GaN(0001) with co-adsorbed H on surrounding sites, reaction H2(g) + CH3* → H* + CH4(g) (exchange with a surface group; the molecule's H atom bonds to the surface group's C atom, and the rest of the molecule stays on the surface) at a surface Ga atom, fractional H surface coverage 0.75, Ga-H at a neighbouring site, slab supercell with 1.05 nm² surface area per side
functional: r2SCAN+rVV10
Bader atomic charge Q(Ga) of the reacting atom in the transition-state structure: 1.61 e
Bader atomic charge Q(C) of the reacting atom in the transition-state structure: -0.48 e